* LaInS2 (R-3m): PET-OMAD-S (machine-learned potential) elastic modulus C44 23.83 GPa, Poisson's ratio (Voigt–Reuss–Hill average) 0.381, longitudinal wave speed cL in a polycrystal 3.997 km/s, speed of sound (shear waves, polycrystal) 1.750 km/s, elastic-constant Debye temperature TD 195.8 K
* SrMnRhP2 (I-4m2): PET-OMat-S (machine-learned potential) elastic modulus C44 33.03 GPa, Poisson's ratio (Voigt–Reuss–Hill average) 0.271, longitudinal wave speed cL in a polycrystal 4.746 km/s, speed of sound (shear waves, polycrystal) 2.659 km/s, elastic-constant Debye temperature TD 336.8 K
* BaInAs (#156): PET-MAD-S 1.6 (machine-learned potential) elastic modulus C44 31.39 GPa, Poisson's ratio (Voigt–Reuss–Hill average) 0.253, longitudinal wave speed cL in a polycrystal 3.499 km/s, speed of sound (shear waves, polycrystal) 2.011 km/s, elastic-constant Debye temperature TD 207.9 K
* MgRuIrGe (F-43m): HSE06 elastic modulus C44 103.5 GPa, Poisson's ratio (Voigt–Reuss–Hill average) 0.279, longitudinal wave speed cL in a polycrystal 5.569 km/s, speed of sound (shear waves, polycrystal) 3.085 km/s, elastic-constant Debye temperature TD 427.3 K
* CaZnAgGa (#216): GGA-PBEsol elastic modulus C44 7.00 GPa, direction-averaged Drude plasma frequency 5.861 eV, orientation-averaged ρλ product 12.11 10⁻¹⁶ Ω m², Poisson's ratio (Voigt–Reuss–Hill average) 0.438, longitudinal wave speed cL in a polycrystal 3.355 km/s, speed of sound (shear waves, polycrystal) 1.119 km/s
* MnCo₄Ga₃ (#166): SevenNet-0 (machine-learned potential) elastic modulus C44 49.05 GPa, Poisson's ratio (Voigt–Reuss–Hill average) 0.358, longitudinal wave speed cL in a polycrystal 5.468 km/s, speed of sound (shear waves, polycrystal) 2.569 km/s, elastic-constant Debye temperature TD 377.8 K
* ScGaAl2N4 (P-42m): MACE-MPA-0 (machine-learned potential) elastic modulus C44 119.0 GPa, Poisson's ratio (Voigt–Reuss–Hill average) 0.291, longitudinal wave speed cL in a polycrystal 8.529 km/s, speed of sound (shear waves, polycrystal) 4.630 km/s, elastic-constant Debye temperature TD 674.8 K
* CsRbK₂MgAs₂ (#160): MACE-MPA-0 (machine-learned potential) elastic modulus C44 5.30 GPa, Poisson's ratio (Voigt–Reuss–Hill average) 0.317, longitudinal wave speed cL in a polycrystal 2.782 km/s, speed of sound (shear waves, polycrystal) 1.441 km/s, elastic-constant Debye temperature TD 135.8 K
* CaRu₂GeP (#107): PET-OMat-S (machine-learned potential) elastic modulus C44 60.37 GPa, Poisson's ratio (Voigt–Reuss–Hill average) 0.246, longitudinal wave speed cL in a polycrystal 5.520 km/s, speed of sound (shear waves, polycrystal) 3.205 km/s, elastic-constant Debye temperature TD 409.7 K
* ordered GeSe₀.₅Te₀.₅ (#160): LDA elastic modulus C44 11.87 GPa, Poisson's ratio (Voigt–Reuss–Hill average) 0.308
* Ga₂B₄As₃Sb₃ (#156): MACE-MPA-0 (machine-learned potential) elastic modulus C44 36.07 GPa, Poisson's ratio (Voigt–Reuss–Hill average) 0.302, theoretical Vickers hardness (Hv, empirical model) 6.476 GPa, longitudinal wave speed cL in a polycrystal 5.231 km/s, speed of sound (shear waves, polycrystal) 2.788 km/s, elastic-constant Debye temperature TD 345.2 K
* Zr₃W₃Ge₂Si (#189): MACE-MPA-0 (machine-learned potential) elastic modulus C44 103.5 GPa, Poisson's ratio (Voigt–Reuss–Hill average) 0.286, longitudinal wave speed cL in a polycrystal 5.338 km/s, speed of sound (shear waves, polycrystal) 2.924 km/s, elastic-constant Debye temperature TD 376.0 K